First-principles data

r2SCAN run on Ru2Ba3O9 [R-3c] finished: μ_0M_s = 0.23 T, spin polarisation P(EF) = 100 %
r²SCAN+rVV10 run on U2AcCs3Se6 [C2/m] finished: μ_0M_s = 0.16 T
r2SCAN run on IrNiCoTi [Pmmm] finished: μ_0M_s = 0.35 T, spin polarisation P(EF) = -46 %
r2SCAN run on Cr3Ga [Fm-3m] finished: μ_0M_s = 0.64 T, spin polarisation P(EF) = -74 %
r²SCAN+U+rVV10 run on KPbTiCl6 [Cc] finished: μ_0M_s = 0.050 T
r²SCAN+rVV10 run on MnAu2(CN)8·8H2O [P-1] finished: μ_0M_s = 0.11 T
r2SCAN run on CrFeNi6 [P4/mmm] finished: μ_0M_s = 1.28 T, spin polarisation P(EF) = 33 %
r2SCAN run on Ir3RhV2 [Cmmm] finished: μ_0M_s = 0.12 T, spin polarisation P(EF) = 34 %